Simulation summary

Pb2SeS (C2/m) / DFT-PBEsol / B0: 57 GPa
BaSrLaRuO6 (R3) / PBE0 (remark: not the ground state) / B0: 130 GPa
Sr2RhZn (R3m) / DFT-PBEsol / B0: 26 GPa
La3ZnIn2 (P4/mmm) / DFT-HSE06 / B0: 49 GPa